We ran DFT (r2SCAN) on Ba₂PtGa in P2₁/m and found that its interband ε_2 at 3 eV is 6.1 and its interband ε_2 at 5 eV is 4.9.

When Cr3Si-type Ta₃Pt is calculated with DFT (r2SCAN), the interband ε_2 at 3 eV is 17 and the interband ε_2 at 5 eV is 11.

When RhPt₂Ge₄ in R3̄m is calculated with DFT (r2SCAN), the interband ε_2 at 0.5 eV is 35, the interband ε_2 at 0.75 eV is 37, the interband ε_2 at 1 eV is 38, the interband ε_2 at 1.25 eV is 30, the interband ε_2 at 1.5 eV is 21 and the interband ε_2 at 2 eV is 12.

When YPd₂Zn₁₀ in Fmmm is calculated with DFT (r2SCAN), the interband ε_2 at 0.5 eV is 141, the interband ε_2 at 0.75 eV is 84, the interband ε_2 at 1 eV is 44, the interband ε_2 at 1.25 eV is 27, the interband ε_2 at 1.5 eV is 19 and the interband ε_2 at 2 eV is 12.

When Zr2VIr3 in P63/mmc is calculated with DFT (r2SCAN), the interband ε_2 at 3 eV is 23 and the interband ε_2 at 5 eV is 12.

When ScCu₂Ge₂ in I4/mmm is calculated with DFT (r2SCAN), the interband ε_2 at 0.5 eV is 42, the interband ε_2 at 0.75 eV is 42, the interband ε_2 at 1 eV is 33, the interband ε_2 at 1.25 eV is 25, the interband ε_2 at 1.5 eV is 23 and the interband ε_2 at 2 eV is 20.

We ran DFT (r2SCAN) on MgHfPt2 in Cmcm and found that its interband ε_2 at 0.5 eV is 91, its interband ε_2 at 0.75 eV is 45, its interband ε_2 at 1 eV is 26, its interband ε_2 at 1.25 eV is 22, its interband ε_2 at 1.5 eV is 16 and its interband ε_2 at 2 eV is 8.5.

We ran DFT (r2SCAN) on CoPt₅ in P4/mmm and found that its interband ε_2 at 0.5 eV is 119, its interband ε_2 at 0.75 eV is 76, its interband ε_2 at 1 eV is 48, its interband ε_2 at 1.25 eV is 39, its interband ε_2 at 1.5 eV is 32 and its interband ε_2 at 2 eV is 24.

We ran DFT (r2SCAN) on MgIrZn₄ in P6/mmm and found that its interband ε_2 at 0.5 eV is 33, its interband ε_2 at 0.75 eV is 35, its interband ε_2 at 1 eV is 30, its interband ε_2 at 1.25 eV is 31, its interband ε_2 at 1.5 eV is 24 and its interband ε_2 at 2 eV is 17.

When RuRh2Pt in P4/mmm is calculated with DFT (r2SCAN), the interband ε_2 at 3 eV is 18 and the interband ε_2 at 5 eV is 4.0.

We ran DFT (r2SCAN) on CsCl-type TiRh and found that its interband ε_2 at 0.5 eV is 50, its interband ε_2 at 0.75 eV is 15, its interband ε_2 at 1 eV is 9.3, its interband ε_2 at 1.25 eV is 9.0, its interband ε_2 at 1.5 eV is 10 and its interband ε_2 at 2 eV is 10.

When PtAgIn₄ in P4/mmm is calculated with DFT (r2SCAN), the interband ε_2 at 0.5 eV is 48, the interband ε_2 at 0.75 eV is 31, the interband ε_2 at 1 eV is 27, the interband ε_2 at 1.25 eV is 20, the interband ε_2 at 1.5 eV is 15 and the interband ε_2 at 2 eV is 17.